Simulation summary

With r2SCAN, of the electrons alone, at long wavelengths, we obtain for monoclinic Cs₅F₁₀Nb₃O₁₀Ta₂ [Cm, monoclinic] a linear birefringence of 0.308 and a refraction index of 1.798. Calculations on Y3InN4 [I4/mmm] with r²SCAN yield a computed Eg of 1.33 eV. With HSE, we obtain for rhombohedral GeMgTe₂ [R3̄m, rhombohedral] a computed Eg of 0.63 eV. With PBEsol with the coupling to phonons, we obtain for Ba3Bi4O12 [Im-3] a Sommerfeld coefficient of 6.00 mJ/(mol K²). Calculations on rhombohedral Be₁₅O₁₆Zn [R3m, rhombohedral] with r²SCAN yield a net magnetization of 0.00 Bohr magnetons per atom. Calculations on trigonal PbSi₂SrTe₆Tl₂ [P3̄1c, trigonal] with r2SCAN+rVV10 yield a formation energy from the elements of -0.55 eV per atom. Calculations on monoclinic F₄MgMn [P2/c, monoclinic] with r2SCAN+U yield a Λ50 (r2SCAN+U phonon BTE, 300 K) of 19.4 nm and a relative weight of four-phonon processes in the scattering of heat-conducting phonons at 300 K (r2SCAN+U Boltzmann transport) of 7.9 %. Calculations on the monoclinic GeSnTe₂ (001) surface [P2/m, monoclinic] with r²SCAN yield an E_surf of 0.04 J/m^2.